First-principles data

YZnAsTe (P3m1) by HSE06 => theoretical smallest direct band-gap energy E$_{g}$,dir 1.44 eV